First-principles data

With r²SCAN+rVV10, we obtain for one Nb atom on a free-standing octahedral (1T) SnS2 monolayer missing one S atom from its upper face (at the preferred binding site) (remark: the spin state depends on the k-mesh) a Hirshfeld magnetic moment of Nb of 0.19 μ_B and a spin moment of the whole cell (N↑ − N↓) of 1 μ_B.